Within r2SCAN, V_O⁰ (site 5 of 5) in ZnMnSiO₅ in P-1, no. 2 (32 atoms per supercell) (remark: not the ground state) is found to have a net spin moment of the cell of 14 μB and a largest spin moment on one atom of 3.369 μB.
Within r2SCAN+D3(BJ), Cs substituting for K in KNaRu2O6 in C2/c (1 in 4) (remark: not the ground state) is found to have a net spin moment of the cell of 8 μB and a largest spin moment on one atom of 0.484 μB.